vdW-DF2 predicts that TiF4 on clean Ru(0001) (coverage 0.99 × 10¹⁴ cm⁻², molecular state) has a shortest Ti_ads–Ru_surf bond distance of 2.57 Å.